Simulation summary

At the r²SCAN level, a 2D slab of MoW3S4Te4 (remark: doubtful: the cell and its end members may not have kept one structure) shows an E_mix (reference: WSTe and MoSTe sheets of the same type) of -2.269 meV/atom. According to LDA (VWN), a 2D slab of MoW2S3Te3 (remark: doubtful: it includes the strain energy of another functional's geometry) has an E_mix (reference: WSTe and MoSTe sheets of the same type) of -2.326 meV/atom. At the PBE level, a 2D slab of Mo2WS3Te3 (remark: doubtful: the cell and its end members may not have kept one structure) shows an E_mix (reference: WSTe and MoSTe sheets of the same type) of -3.009 meV/atom.